DFT results

crystal  case  theory  r(F–Hf) of the bond to the substrate prior to the kick [Å]  atoms-in-molecules (AIM) charge on the kicked F before the impulse [e]  average Bader charge on the bonded Hf neighbours prior to recoil [e]
aminated monoclinic HfO2(001), with 3.8 bridging NH2 and 3.8 bridging OH per nm², then modified (added HF: 5.7 per nm²)  recoil ejection of F from the surface, F recoil perpendicular to and away from the surface, site 2.32 Å below the outermost atom, 1 F–Hf surface bond, cell area 1.06 nm², 0 K  r²SCAN  2.02  -0.76  2.68